AuI (P42/ncm): calculated and measured properties

Formation energy. Calculations give -0.088 eV/atom with DFT-r2SCAN, 0.002 eV/atom with vdW-DF3-opt2, 0.097 eV/atom with revPBE+D3, 0.011 eV/atom with DFT-PBEsol, 0.019 eV/atom with HSE06+D3, 0.042 eV/atom with DFT (LDA), -0.151 eV/atom with DFT-HSE06, -0.076 eV/atom with DFT-PBE, 0.005 eV/atom with r²SCAN+rVV10, corrected for spin-orbit coupling, -0.029 eV/atom with r²SCAN+rVV10, 0.008 eV/atom with optB86b-vdW, -0.125 eV/atom with r²SCANh, -0.093 eV/atom with r²SCAN-L and -0.079 eV/atom with MACE-MPA-0 (a learned potential that was trained on PBE), at its own relaxed structure and not DFT's. In the lab it is 0.2 kcal/mol, or 0.0043 eV/atom (formation enthalpy, 298 K), 0.84 kJ/mol, or 0.00435 eV/atom (formation enthalpy, 298 K) and 0.8 kJ/mol, or 0.0041 eV/atom (formation enthalpy, 298 K).

Density. Calculations give 7.77 g/cm³ with DFT-r2SCAN, 8.563 g/cm³ with PBE+D3(BJ), 8.309 g/cm³ with r²SCAN+D3(BJ), 8.32 g/cm³ with r²SCAN+D3, 7.65 g/cm³ with r²SCANh, 8.19 g/cm³ with r²SCAN+D4 and 8.43 g/cm³ with r²SCAN+rVV10. Measurements give 8.25 g/cm³ (293 K, pycnometry).

Cohesive energy. Calculations give 2.43 eV/atom with DFT-r2SCAN, 2.27 eV/atom with RPA, on the r²SCAN+rVV10 structure, 2.3 eV/atom with diffusion Monte Carlo, on the r²SCAN+rVV10 structure, 2.53 eV/atom with AFQMC, on the r²SCAN+rVV10 structure and 2.66 eV/atom with r²SCAN+rVV10. Experiment gives 117.4 kcal/mol, or 2.545 eV per atom (298 K) and 501 kJ/mol, or 2.6 eV per atom (heats of formation).